Computed values

tetragonal AuAlS2 (P4_2/m) by PBEsol -> hole effective mass m_h* harmonically averaged over directions 0.738 mₑ, G_VRH 8.00 GPa, VRH Young's modulus 19.86 GPa, C11 15.51 GPa, C12 3.48 GPa